First-principles data

atomic N adsorbed on Ir(111) precovered with 7.8 CH per nm² (1.03 nm² cell) was studied in RPBE//rev-vdW-DF2 (remark: the same calculation in rev-vdW-DF2 missed its lab check on clean surfaces), where its formation energy relative to NH$_{3}$(g) and H$_{2}$(g) equals 1.58 eV and its change in adsorption energy relative to the clean surface (positive = weaker binding) equals 0.67 eV.
Within r2SCAN-D4//ωB97X-D3(BJ), the B(NH$_{2}$)$_{2}$ + H channel of gas-phase BH(NH$_{2}$)$_{2}$ dissociation (remark: not checked against measurements) is found to have a BDE(0 K) of 4.32 eV.